Q: What does r²SCAN give for CaAg6O8 in Fm-3m?
A: The formation energy is -0.57 eV/atom.

Q: What does r²SCAN give for K7Cu2F11 in I4/mmm?
A: The formation energy is -2.64 eV/atom.